r²SCAN+rVV10 gives an N atom (in ClH7HfN3Si; bonded to 2 H, Si and Hf) of the adsorbed product of the step Hf-N-H* + SiH2Cl2 → Hf-N-SiH2Cl* + HCl (earlier: HfCl4 binds at N-H and loses Cl as HCl, then NH3 replaces the grafted group's Cl with NH2, releasing HCl (three times)) on β-Si3N4(0001) (6.0 NH2/nm², 6.0 NH/nm²) (adsorption density 0.67 nm⁻²) (remark: the product may have lower forms) a shortest bond length N-H of 1.01 Å, a longest bond length N-H of 1.02 Å, a bond length N-Si of 1.98 Å, a bond length N-Hf of 2.29 Å and a height above the adsorbate-free surface's top heavy atom of 2.6 Å.